Computed values

Within PBEsol, Pt_Ni (site 1 of 2) in orthorhombic Ni2Si (1 out of 16) is found to have an average DOS within approximately ±0.4 eV of the Fermi level of 0.407 states/eV per atom.
Within AM05, Zn_Cu in Ag2CuSbTe4 (I-42m, tetragonal) (1 out of 5) is found to have an average DOS within approximately ±0.4 eV of the Fermi level of 0.457 states/eV per atom.
Within r2SCAN, Mg7CuO8 (P4/mmm) is found to have an average DOS within approximately ±0.4 eV of the Fermi level of 0.135 states/eV per atom.
the zirconium titanium arsenide Zr3Ti4As4 (Immm, orthorhombic) was studied in r2SCAN+D3(BJ), where its average DOS within approximately ±0.4 eV of the Fermi level equals 0.597 states/eV per atom.
V12MoWMn2 intermetallic (I4/mmm, tetragonal) was studied in rMS-RPBEl, where its average DOS within approximately ±0.4 eV of the Fermi level equals 1.227 states/eV per atom.
Within PBEsol, W substituting for Au in Au3Cu (Pm-3m) (1 in 24) is found to have an average DOS within approximately ±0.4 eV of the Fermi level of 0.417 states/eV per atom.
Within PBEsol, Mn substituting for Cu in Pt2CuAl (P4/mmm) (12.5% Mn) is found to have an average DOS within approximately ±0.4 eV of the Fermi level of 0.249 states/eV per atom, a spin polarization around the Fermi energy of -10.63 %, a M_tot per cell of 4.011 Bohr magnetons and a largest atomic spin magnetic moment of 3.589 Bohr magnetons.
Within HSE06, Ag_Pd (site 1 of 2) in TiAl3-type Pd3In (1 out of 24) is found to have an average DOS within approximately ±0.4 eV of the Fermi level of 0.268 states/eV per atom.
Within LDA, TaTi3Si2Ge2 (Pmm2, orthorhombic) is found to have an average DOS within approximately ±0.4 eV of the Fermi level of 0.595 states/eV per atom.
B_i^0 in zirconium palladium germanide Zr2PdGe2 (P4/mbm, tetragonal) (calculated in a cell of 30 atoms) was studied in r2SCAN, where its average DOS within approximately ±0.4 eV of the Fermi level equals 0.374 states/eV per atom.
Within rMS-RPBEl, Au_Pd in PdNi6 intermetallic (I4/mmm, tetragonal) (1 out of 5) is found to have an average DOS within approximately ±0.4 eV of the Fermi level of 1.174 states/eV per atom, a spin polarization around the Fermi energy of -69.89 %, a M_tot per cell of 22.61 Bohr magnetons and a largest atomic spin magnetic moment of 0.779 Bohr magnetons.
La substituting for Y in Y2CuAs2 (P63/mmc) (1 in 12) was studied in PBEsol, where its average DOS within approximately ±0.4 eV of the Fermi level equals 0.316 states/eV per atom.
A sheet of HfTiV2Se8 was studied in r2SCAN, where its average DOS within approximately ±0.4 eV of the Fermi level equals 0.373 states/eV per atom, its spin polarization around the Fermi energy equals 65.63 % and its largest atomic spin magnetic moment equals 1.375 Bohr magnetons.
Ni5Cu3In4 intermetallic (P3m1, trigonal) was studied in PBEsol, where its average DOS within approximately ±0.4 eV of the Fermi level equals 0.556 states/eV per atom.
Au substituting for Ag in La4Pt3Ag (Pmm2) (1 in 4) was studied in HSE06, where its average DOS within approximately ±0.4 eV of the Fermi level equals 0.644 states/eV per atom.
Within r2SCAN+rVV10, Nb_Mo in TiMoNi2Al4 intermetallic (Pmm2, orthorhombic) (1 out of 4) is found to have an average DOS within approximately ±0.4 eV of the Fermi level of 0.648 states/eV per atom.
Within HSE06, V_Sb^0 in SrAuSbSe3 (P21/m, monoclinic) (calculated in a cell of 24 atoms) is found to have an average DOS within approximately ±0.4 eV of the Fermi level of 0.233 states/eV per atom.
Ag2La4HgSn intermetallic (Pmmm, orthorhombic) was studied in HISS, where its average DOS within approximately ±0.4 eV of the Fermi level equals 0.718 states/eV per atom.
Ni substituting for Co (site 4 of 4) in RhCo3 (R-3m) (16.7% Ni) was studied in r2SCAN, where its average DOS within approximately ±0.4 eV of the Fermi level equals 0.867 states/eV per atom, its spin polarization around the Fermi energy equals -57.84 %, its M_tot per cell equals 11.63 Bohr magnetons and its largest atomic spin magnetic moment equals 2.057 Bohr magnetons.
Bi_Ti in L12 TiRh3 (1 out of 8) was studied in MS0, where its average DOS within approximately ±0.4 eV of the Fermi level equals 0.734 states/eV per atom.
Al_Ga in lanthanum rhodium gallium germanide LaRh2GaGe (I4mm, tetragonal) (1 out of 5) was studied in HSE06, where its average DOS within approximately ±0.4 eV of the Fermi level equals 0.381 states/eV per atom.
Within PBEsol, N_Ga^0 (4-fold site) in barium gallium nitride Ba6Ga5N (R-3c, rhombohedral) (calculated in a cell of 24 atoms) is found to have an average DOS within approximately ±0.4 eV of the Fermi level of 0.558 states/eV per atom.
Within AM05, Pb_Al in hafnium aluminum nitride Hf3AlN (Cmcm, orthorhombic) (1 out of 6) is found to have an average DOS within approximately ±0.4 eV of the Fermi level of 0.494 states/eV per atom.
WO2 (Fm-3m) was studied in SCAN+rVV10, where its average DOS within approximately ±0.4 eV of the Fermi level equals 1.279 states/eV per atom.
V_Nb^0 in TiNbAl2 intermetallic (P4/mmm, tetragonal) (calculated in a cell of 32 atoms) was studied in HSEsol, where its average DOS within approximately ±0.4 eV of the Fermi level equals 0.470 states/eV per atom.
CrRu2Co intermetallic (P4/mmm, tetragonal) was studied in r2SCAN+rVV10 (remark: doubtful), where its average DOS within approximately ±0.4 eV of the Fermi level equals 0.974 states/eV per atom, its spin polarization around the Fermi energy equals -18.96 % and its largest atomic spin magnetic moment equals 2.584 Bohr magnetons.
V_Mo^0 in titanium tantalum molybdenum silicide Ti2TaMoSi4 (Pmm2, orthorhombic) (calculated in a cell of 32 atoms) was studied in PBEsol, where its average DOS within approximately ±0.4 eV of the Fermi level equals 0.592 states/eV per atom.
HfWCr4 intermetallic (F-43m, cubic) was studied in HSEsol, where its average DOS within approximately ±0.4 eV of the Fermi level equals 0.585 states/eV per atom.
CoAgSb2 (P-3m1) was studied in r2SCAN, where its average DOS within approximately ±0.4 eV of the Fermi level equals 0.612 states/eV per atom.
Within r2SCAN+rVV10, RhNi5In3Sn3 intermetallic (Pmm2, orthorhombic) is found to have an average DOS within approximately ±0.4 eV of the Fermi level of 0.465 states/eV per atom.
Within HISS, Zn_Cu in NbCuAl2 intermetallic (P4/mmm, tetragonal) (1 out of 8) is found to have an average DOS within approximately ±0.4 eV of the Fermi level of 0.180 states/eV per atom.
V_Cu^0 in Pt2CuZn intermetallic (R-3m, rhombohedral) (calculated in a cell of 36 atoms) was studied in HSE06, where its average DOS within approximately ±0.4 eV of the Fermi level equals 0.382 states/eV per atom.